According to HSE06, a copper atom occupying a germanium lattice site (Cu<sub>Ge</sub>) in tetragonal GeO<sub>2</sub> (charge 0, spin 3/2, about Cs symmetry, nucleus: Ge with 6 O at 1.82 to 1.97 Å, 2.95 Å from the atom with the most spin) (remark: the isotropic part lacks core polarization) has a principal ⁷³Ge hyperfine value (smallest in size) of 4.04 MHz, a principal ⁷³Ge hyperfine value (middle in size) of 4.32 MHz and a principal ⁷³Ge hyperfine value (largest in size) of 4.44 MHz. According to HSE06, the carbon–vacancy pair (C<sub>Ge</sub>–Vac<sub>Ge</sub>) in Ge (at the measured lattice, charge -3, spin 1/2, about Cs symmetry, nucleus: Ge with 4 Ge at 2.45 to 2.46 Å, 5.8 Å from the atom with the most spin, mean of 2 alike) (remark: the isotropic part lacks core polarization) has a principal ⁷³Ge hyperfine value (smallest in size) of -0.99 MHz, a principal ⁷³Ge hyperfine value (middle in size) of -1.23 MHz and a principal ⁷³Ge hyperfine value (largest in size) of -4.11 MHz.